Simulation summary

| Formula | Space group | Theory | Absorption of a small sphere in water (400 to 700 nm) [μm²/μm³] | Absorption of a small sphere in water (700 to 1350 nm) [μm²/μm³] |
|---|---|---|---|---|
| cubic Ba2SrRuO6 | Fm-3m | DFT (r2SCAN) | 13 | 1.5 |
| tetragonal AgAu2 | I4_1/amd | DFT (r2SCAN) | 35 | 0.78 |
| orthorhombic Ca5YPt6 | Cmmm | DFT (r2SCAN) | 30 | 3.3 |
| DyIrGe | Pnma | DFT (r2SCAN) | 13 | 5.5 |
| NiIn3 | Pnma | DFT (r2SCAN) | 10 | 2.9 |
| tetragonal Rb2Al2SnSi | P4mm | DFT (r2SCAN) | 9.0 | 4.0 |
| ScCu2Sn2 | I4/mmm | DFT (r2SCAN) | 14 | 4.9 |
| trigonal FeNiGa | P3m1 | DFT (r2SCAN) | 18 | 7.2 |